1. amorphous In-Zn oxide (In:Zn = 5:1), In atom (bonded to 5 O; 3.64 Å from the defect) at an O vacancy holding one H (charge +1; as H on metal; the missing O was bonded to 3 In; nearest metals In at 1.9 Å, In at 2.0 Å, In at 2.1 Å, In at 3.6 Å and In at 3.7 Å): r2SCAN meta-GGA (remark: not checked against measurements; a learned potential made the glass; without the cell's charged background, about 0.2 eV higher per unit of positive charge; with the core hole its sign may differ) ΔE$_{B}$(In 1s, initial state) with respect to the pristine-film In average 0.17 eV, initial-state chemical shift of the In 1s XPS binding energy from the same atom's defect-free value 0.06 eV
2. amorphous indium zinc oxide with an atomic In:Zn ratio of 2:1, In atom (bonded to 5 O; to 6 O without the defect; 2.67 Å from the defect) at an O vacancy (charge +2; the missing O was bonded to 2 In and 2 Zn; nearest metals Zn at 2.1 Å, In at 2.4 Å, Zn at 2.5 Å, In at 2.7 Å and In at 3.2 Å): r2SCAN meta-GGA (remark: not checked against measurements; a learned potential made the glass; without the cell's charged background, about 0.2 eV higher per unit of positive charge; with the core hole its sign may differ) ΔE$_{B}$(In 1s, initial state) with respect to the pristine-film In average 0.17 eV, initial-state chemical shift of the In 1s XPS binding energy from the same atom's defect-free value 0.44 eV
3. amorphous 1:1:2 indium-gallium-zinc oxide, In atom (with a share of the trapped electrons; neighbours O at 2.13, 2.18, 2.31, 2.39 and 2.46 Å; nearest metal Zn at 2.77 Å; 3.63 Å from the defect) at interstitial H (charge -1; as a hydroxyl; nearest metals Zn at 2.4 Å, Zn at 2.4 Å, Zn at 2.5 Å, Zn at 2.8 Å and In at 2.9 Å): r2SCAN meta-GGA (remark: not checked against measurements; a learned potential made the glass; it may ionize in a larger cell; metals trap two of the electrons, and in HSE06 such forms are almost never as stable as charge +1; includes a lasting rearrangement of the glass; without the cell's charged background, about 0.2 eV higher per unit of positive charge; with the core hole its sign may differ) ΔE$_{B}$(In 1s, initial state) with respect to the pristine-film In average -0.08 eV, initial-state chemical shift of the In 1s XPS binding energy from the same atom's defect-free value 0.20 eV
4. amorphous 10:1:1 indium-gallium-zinc oxide, In atom (bonded to 5 O; to 6 O without the defect; 3.16 Å from the defect) at interstitial H (charge -1; as a hydroxyl; nearest metals Ga at 2.7 Å, Zn at 2.7 Å, In at 2.8 Å, In at 3.0 Å and In at 3.2 Å): r2SCAN meta-GGA (remark: not checked against measurements; a learned potential made the glass; it may ionize in a larger cell; metals trap two of the electrons, and in HSE06 such forms are almost never as stable as charge +1; includes a lasting rearrangement of the glass; without the cell's charged background, about 0.2 eV higher per unit of positive charge; with the core hole its sign may differ) ΔE$_{B}$(In 1s, initial state) with respect to the pristine-film In average 0.33 eV, initial-state chemical shift of the In 1s XPS binding energy from the same atom's defect-free value 0.18 eV
5. InGaZnO$_{4}$ (amorphous), In atom (with a share of the trapped electrons; neighbours O at 2.15, 2.15, 2.22, 2.23 and 2.50 Å; nearest metal In at 2.98 Å; 2.0 Å from the defect) at an O vacancy with one H 4.1 Å away (charge -1; as H on metal; the missing O was bonded to 2 Ga and 1 Zn; the metals nearest to the vacant site are In at 2.0 Å, In at 2.1 Å, In at 2.4 Å, Ga at 2.8 Å and Ga at 3.5 Å): r2SCAN meta-GGA (remark: not checked against measurements; a learned potential made the glass; it may ionize in a larger cell; metals trap two of the electrons, and in HSE06 such forms are almost never as stable as charge +1; without the cell's charged background, about 0.2 eV higher per unit of positive charge; with the core hole its sign may differ) ΔE$_{B}$(In 1s, initial state) with respect to the pristine-film In average 0.14 eV, initial-state chemical shift of the In 1s XPS binding energy from the same atom's defect-free value 0.12 eV
6. amorphous indium gallium oxide with an atomic In:Ga ratio of 3:1, In atom (bonded to 5 O; 3.70 Å from the defect) at an O vacancy (charge +2; the missing O was bonded to 4 In; nearest metals In at 2.1 Å, In at 2.2 Å, In at 2.4 Å, In at 2.6 Å and In at 3.5 Å): r2SCAN meta-GGA (remark: not checked against measurements; a learned potential made the glass; the structure isn't a minimum in HSE06; without the cell's charged background, about 0.2 eV higher per unit of positive charge; with the core hole its sign may differ) ΔE$_{B}$(In 1s, initial state) with respect to the pristine-film In average 0.19 eV, initial-state chemical shift of the In 1s XPS binding energy from the same atom's defect-free value -0.07 eV
7. amorphous 3:1:2 indium-gallium-zinc oxide, In atom (bonded to 6 O; 3.95 Å from the defect) at interstitial H (charge -1; as a hydroxyl; nearest metals Ga at 2.3 Å, In at 2.6 Å, In at 2.8 Å, In at 2.8 Å and Ga at 3.0 Å): r2SCAN meta-GGA (remark: not checked against measurements; a learned potential made the glass; it may ionize in a larger cell; metals trap two of the electrons, and in HSE06 such forms are almost never as stable as charge +1; without the cell's charged background, about 0.2 eV higher per unit of positive charge; with the core hole its sign may differ) ΔE$_{B}$(In 1s, initial state) with respect to the pristine-film In average -0.46 eV, initial-state chemical shift of the In 1s XPS binding energy from the same atom's defect-free value 0.02 eV
8. amorphous 2:1:3 indium-gallium-zinc oxide, In atom (bonded to 6 O; 3.34 Å from the defect) at an O vacancy holding two H (charge +2; as one H on metal and a hydroxyl; the missing O was bonded to 3 In and 1 Zn; nearest metals In at 2.1 Å, In at 2.1 Å, Zn at 2.5 Å, In at 2.6 Å and Zn at 3.2 Å): r2SCAN meta-GGA (remark: not checked against measurements; a learned potential made the glass; without the cell's charged background, about 0.2 eV higher per unit of positive charge; with the core hole its sign may differ) ΔE$_{B}$(In 1s, initial state) with respect to the pristine-film In average -0.12 eV, initial-state chemical shift of the In 1s XPS binding energy from the same atom's defect-free value 0.11 eV
9. amorphous indium zinc oxide with an atomic In:Zn ratio of 1:2, In atom (with a share of the trapped electrons; neighbours O at 2.11, 2.21, 2.29 and 2.35 Å; nearest metal Zn at 2.64 Å; 1.54 Å from the defect) at an O vacancy (charge 0; the missing O was bonded to 2 In and 2 Zn; nearest metals In at 1.5 Å, Zn at 1.9 Å, Zn at 2.4 Å, In at 2.5 Å and Zn at 2.9 Å): r2SCAN meta-GGA (remark: not checked against measurements; a learned potential made the glass; includes a lasting rearrangement of the glass; with the core hole its sign may differ) ΔE$_{B}$(In 1s, initial state) with respect to the pristine-film In average 0.27 eV, initial-state chemical shift of the In 1s XPS binding energy from the same atom's defect-free value 0.46 eV
10. amorphous In-Ga-Zn oxide (In:Ga:Zn = 3:2:1), In atom (neighbours O at 2.04, 2.13, 2.22, 2.43 and 2.60 Å; H at 1.79 Å; nearest metal Ga at 3.14 Å; 1.79 Å from the defect) at interstitial H (charge -1; as H on metal; nearest metals In at 1.8 Å, Ga at 1.9 Å, Ga at 2.3 Å, In at 2.6 Å and Ga at 3.7 Å): r2SCAN meta-GGA (remark: not checked against measurements; a learned potential made the glass; usually not the lowest form at this charge; includes a lasting rearrangement of the glass; without the cell's charged background, about 0.2 eV higher per unit of positive charge; with the core hole its sign may differ) ΔE$_{B}$(In 1s, initial state) with respect to the pristine-film In average 0.47 eV, initial-state chemical shift of the In 1s XPS binding energy from the same atom's defect-free value 0.07 eV
11. amorphous 3:1:1 indium-gallium-zinc oxide, In atom (bonded to 6 O; to 5 O without the defect; 2.61 Å from the defect) at interstitial H (charge +1; as a hydroxyl; nearest metals Ga at 2.4 Å, In at 2.6 Å, Ga at 2.6 Å, In at 2.9 Å and In at 2.9 Å): r2SCAN meta-GGA (remark: not checked against measurements; a learned potential made the glass; without the cell's charged background, about 0.2 eV higher per unit of positive charge; with the core hole its sign may differ) ΔE$_{B}$(In 1s, initial state) with respect to the pristine-film In average -0.01 eV, initial-state chemical shift of the In 1s XPS binding energy from the same atom's defect-free value 0.25 eV
12. amorphous indium gallium oxide with an atomic In:Ga ratio of 2:1, In atom (bonded to 5 O; to 6 O without the defect; 2.39 Å from the defect) at an O vacancy (charge 0; the missing O was bonded to 2 In and 1 Ga; nearest metals In at 1.7 Å, Ga at 1.9 Å, In at 2.4 Å, In at 3.4 Å and In at 3.4 Å): r2SCAN meta-GGA (remark: not checked against measurements; a learned potential made the glass; it may ionize in a larger cell; with the core hole its sign may differ) ΔE$_{B}$(In 1s, initial state) with respect to the pristine-film In average 0.19 eV, initial-state chemical shift of the In 1s XPS binding energy from the same atom's defect-free value 0.37 eV
13. amorphous In-Ga oxide (In:Ga = 1:2), In atom (bonded to 5 O; to 6 O without the defect; 1.99 Å from the defect) at an O vacancy (charge 0; the missing O was bonded to 3 In and 1 Ga; nearest metals Ga at 1.8 Å, In at 2.0 Å, In at 2.0 Å, In at 2.8 Å and In at 3.6 Å): r2SCAN meta-GGA (remark: not checked against measurements; a learned potential made the glass; with the core hole its sign may differ) ΔE$_{B}$(In 1s, initial state) with respect to the pristine-film In average 0.28 eV, initial-state chemical shift of the In 1s XPS binding energy from the same atom's defect-free value 0.28 eV
14. amorphous In-Ga-Zn oxide (In:Ga:Zn = 5:1:3), In atom (bonded to 6 O; to 5 O without the defect; 3.09 Å from the defect) at interstitial H (charge -1; as a hydroxyl; nearest metals Zn at 2.3 Å, In at 2.6 Å, Ga at 2.8 Å, In at 2.9 Å and Zn at 3.0 Å): r2SCAN meta-GGA (remark: not checked against measurements; a learned potential made the glass; it may ionize in a larger cell; metals trap two of the electrons, and in HSE06 such forms are almost never as stable as charge +1; without the cell's charged background, about 0.2 eV higher per unit of positive charge; with the core hole its sign may differ) ΔE$_{B}$(In 1s, initial state) with respect to the pristine-film In average -0.34 eV, initial-state chemical shift of the In 1s XPS binding energy from the same atom's defect-free value -0.01 eV
15. In$_{2}$O$_{3}$ (amorphous), In atom (bonded to 6 O; 2.69 Å from the defect) at interstitial H (charge -1; as a hydroxyl; nearest metals In at 2.6 Å, In at 2.7 Å, In at 2.8 Å, In at 3.5 Å and In at 3.6 Å): r2SCAN meta-GGA (remark: not checked against measurements; a learned potential made the glass; the structure isn't a minimum in HSE06; it may ionize in a larger cell; metals trap two of the electrons, and in HSE06 such forms are almost never as stable as charge +1; includes a lasting rearrangement of the glass; without the cell's charged background, about 0.2 eV higher per unit of positive charge; with the core hole its sign may differ) ΔE$_{B}$(In 1s, initial state) with respect to the pristine-film In average 0.04 eV, initial-state chemical shift of the In 1s XPS binding energy from the same atom's defect-free value 0.29 eV
16. amorphous 2:3:1 indium-gallium-zinc oxide, In atom (bonded to 5 O; to 6 O without the defect; 2.35 Å from the defect) at an O vacancy holding one H (charge -1; as H on metal; the missing O was bonded to 3 In and 1 Ga; nearest metals Ga at 2.0 Å, In at 2.3 Å, In at 2.3 Å, In at 2.4 Å and Ga at 2.8 Å): r2SCAN meta-GGA (remark: not checked against measurements; a learned potential made the glass; it may ionize in a larger cell; metals trap two of the electrons, and in HSE06 such forms are almost never as stable as charge +1; includes a lasting rearrangement of the glass; without the cell's charged background, about 0.2 eV higher per unit of positive charge; with the core hole its sign may differ) ΔE$_{B}$(In 1s, initial state) with respect to the pristine-film In average 0.10 eV, initial-state chemical shift of the In 1s XPS binding energy from the same atom's defect-free value -0.01 eV